Crystal  Symmetry  Case  Functional  Specific surface energy [J/m2]
LaPTe (0 1 0) surface  Pnma  6.0 Å thick layer  SevenNet-l3i5 (machine-learned potential)  0.7